Computed values

cyclo-CCHCHCH(O)CHCH adsorbed on Mo(110) by rev-vdW-DF2 -> smallest bond length between O of the adsorbate and Mo of the surface 2.09 Å, smallest bond length between C of the adsorbate and Mo of the surface 2.19 Å, O-C bond length of the adsorbed species 1.50 Å, longest intra-adsorbate C-C bond length 1.52 Å